Computed values

- tetragonal Hf₄AlN₄ (space group I4/m), external pressure of 8 GPa: HSE06 density of states within about 0.2 eV of the Fermi level 0.330 states/eV per atom
- tetragonal HgPdZr₄ (space group P4/mmm): GGA-PBEsol density of states within about 0.2 eV of the Fermi level 0.805 states/eV per atom, shear modulus (Hill average) 39.85 GPa, Young's modulus (Hill average) 107.9 GPa, elastic constant C11 182.8 GPa, elastic constant C12 80.43 GPa, elastic constant C13 113.5 GPa
- tetragonal In₆ScY (space group P4/mmm): GGA-PBEsol density of states within about 0.2 eV of the Fermi level 0.562 states/eV per atom, shear modulus (Hill average) 38.80 GPa, Young's modulus (Hill average) 97.07 GPa, elastic constant C11 106.9 GPa, elastic constant C12 53.33 GPa, elastic constant C13 37.92 GPa
- hexagonal GaRuZr (space group P6̄2m): r2SCAN+SOC density of states within about 0.2 eV of the Fermi level 0.273 states/eV per atom